When a neutral Al vacancy in Ti2Cu3Al (P63/mmc) (36-atom cell) is calculated with r2SCAN+D3(BJ)-ATM (remark: doubtful), the net spin moment of the cell is 18.9 μB.
When In_Zn in AlZnCuPd (P4mm, No. 99) (sublattice concentration 1/8) is calculated with r2SCAN (remark: doubtful), the substitution energy is 0.43 eV.
When AlInMg (1 0 0) (P4/nmm, No. 129) (9.3 Å thick film) is calculated with HSE12s, the computed band gap is 0.00 eV.
We ran r2SCAN+D3(BJ)-ATM on V_Zr[0] in PbFCl-type zirconium oxysulfide (24-site supercell, all Δμ = 0 relative to the elemental phases) and found that its formation energy is 11.71 eV.
When zirconium diselenide (R-3m, No. 166) is calculated with r2SCAN+D3(BJ)-ATM, the formation energy is -1.57 eV/atom.
We ran PBEsol on a neutral S interstitial in Ca2SnS4 (Ama2) (28-atom cell, from the pure elements) and found that its formation energy is 0.81 eV.
We ran r2SCAN+rVV10 on Bi2Sb2Ga2Te9 (C2/m, No. 12) (remark: doubtful: the average over energy may be far from the value at the Fermi level itself, and can even change the other way) and found that its density of states within about 0.4 eV of the Fermi level is 0.242 states/eV per atom.
When Zn2SiO4 (I-42d) is calculated with PBEsol, the computed widest gap near the Fermi level is 2.745 eV and the computed gap between filled and empty levels is 2.745 eV. When Zn2SiO4 (willemite, R-3) is measured, the band gap is 5.4 eV.